With G0W0@ωB97X-D3(BJ)//ωB97X-D3(BJ), we obtain for gaseous CoCp(NMe3) (name: (cyclopentadienyl)(trimethylamine)cobalt) (remark: not checked against measurements) a binding energy of occupied level 25, counted from the highest, with levels of like energy grouped of 25.8 eV and a binding energy of occupied level 26, counted from the highest, with levels of like energy grouped of 29.6 eV.

Calculations on S replacing Mo at a ⟨100⟩ dislocation of edge character in Mo (Im-3m) (b = ⟨100⟩, ξ ∥ ⟨011⟩, (011) glide plane, defect repeated periodically every 8.9 Å along the line) with PBEsol (remark: the same calculation in r2SCAN missed its lab check in other metals) yield a binding energy to the dislocation (positive = attractive) of 2.83 eV.

Calculations on Si on C's site in 3C-SiC (F-43m) (3C polytype, charge +1, spin 1/2, about Cs symmetry, nucleus: Si with 3 C at 1.86 to 1.88 Å and 1 Si at 2.16 Å, 2.16 Å from the atom with the most spin, mean of 2 alike) with DD-PBE0 on HSE06 geometries yield a spin density integrated over the atom's Voronoi cell of 0.017 electrons.

With HSE06, we obtain for an Al atom (bonded to 1 H at 1.62 Å and 4 O at 1.86 to 1.91 Å; bonded to the added H; 4.3 Å into the amorphous Al2O3 from the interface at the Ga face (0001) of GaN) at interstitial H (charge -1; 5.2 Å into the amorphous Al2O3 from the interface at the Ga face (0001) of GaN) in a stack of Al2O3 on GaN(0001) (remark: one small model of the interface; the glass has partly ordered; atoms move off their sites) a ground-state intrinsic atomic orbital charge q_IAO of Al of 1.16 e.

With G0W0@ωB97X-D3(BJ)//ωB97X-D3(BJ), we obtain for gaseous Mo(CO)5(py) (name: pentacarbonyl(pyridine)molybdenum) (remark: not checked against measurements) a binding energy of occupied level 13, counted from the highest, with levels of like energy grouped of 15.3 eV, a binding energy of occupied level 14, counted from the highest, with levels of like energy grouped of 15.4 eV, a binding energy of occupied level 15, counted from the highest, with levels of like energy grouped of 15.7 eV, a binding energy of occupied level 16, counted from the highest, with levels of like energy grouped of 15.8 eV, a binding energy of occupied level 17, counted from the highest, with levels of like energy grouped of 17.0 eV and a binding energy of occupied level 18, counted from the highest, with levels of like energy grouped of 17.1 eV.

Calculations on an Sn atom dissolved interstitially in amorphous ZrO2 (cell average, taking the minimum-energy configuration from each cell) with HSE06 on r²SCAN geometries (remark: not checked against measurements; a learned potential made the glass; this method may prefer other sites) yield a transition level (+4/+2) above Ev of 3.01 eV.

Calculations on gaseous NiF3 (name: nickel trifluoride) with binary-encounter-Bethe (BEB) theory on G0W0 levels//ωB97X-D3(BJ) (remark: not checked against measurements) yield a maximum total electron-impact ionization cross section of 6.73 Å² and an energy of the electron-impact ionisation cross-section maximum of 127 eV.

With r2SCAN, we obtain for a Zn atom (bonded to 5 O; 2.88 Å from the defect) at interstitial H (charge +1; as a hydroxyl; nearest metals Zn at 2.3 Å, In at 2.6 Å, Ga at 2.8 Å, Zn at 2.9 Å and Ga at 2.9 Å) in amorphous In-Ga-Zn oxide (In:Ga:Zn = 1:3:2) (remark: such values missed their lab check; a learned potential made the glass; includes a lasting rearrangement of the glass) a ⁶⁷Zn quadrupolar coupling constant C_Q of -26.8 MHz and a quadrupolar asymmetry parameter ηQ of 0.49.

With PBEsol on r²SCAN geometries, we obtain for osmium replacing silicon (Os_Si) in CoSi2 (Fm-3m) (element-rich limits at μi = μi(pure element) or where a vacancy formation energy reaches zero, other compounds neglected) (remark: not checked against measurements) a dissolution energy of Os from bulk Os (Co-rich) of 0.37 eV and a dissolution energy of Os from bulk Os (Si-rich) of 1.24 eV.

With HSE06 ΔSCF on r²SCAN+rVV10 geometries, we obtain for a C atom (in C2H5Zn; bonded to 3 H and C) of the adsorbed product of the step O-H* + ZnEt2 → O-ZnEt* + C2H6 on chlorinated α-Al2O3(0001) surface with 5.1 nm⁻² terminal Cl and 5.1 nm⁻² bridging OH (surface coverage 0.73 nm⁻²) (remark: not checked against measurements; the product may have lower forms) a C 1s binding energy shift vs. C bonded to 3 H and C in gas-phase DEZ of -0.45 eV.

Calculations on a Ga atom (neighbours O at 1.77, 1.87 and 1.90 Å; H at 1.74 Å; nearest metal Ga at 3.15 Å; 1.74 Å from the defect) at an O vacancy holding one H (charge +1; as H on metal; the missing O was bonded to 1 In and 2 Ga; nearest metals Ga at 1.8 Å, Ga at 1.9 Å, In at 2.4 Å, Ga at 3.2 Å and Ga at 3.5 Å) in amorphous InGaZnO_x (In/Ga/Zn molar ratio 1/4/1) with r2SCAN (remark: not checked against measurements; a learned potential made the glass; without the cell's charged background, about 0.2 eV higher per unit of positive charge; with the core hole its sign may differ) yield an initial-state Ga 1s binding energy relative to the average for gallium in the defect-free film of 0.59 eV and a Ga 1s binding energy shift in the initial-state approximation, relative to the same atom without the defect of 0.61 eV.

Calculations on a Ga atom (bonded to 5 O at 1.84 to 2.34 Å) in amorphous gallium zinc oxide with an atomic Ga:Zn ratio of 2:1 (defect-free, melt-quenched sample 5) with r²SCAN with semicore states (remark: such values missed their lab check; a learned potential made the glass) yield a ⁷¹Ga C_Q of 28.1 MHz.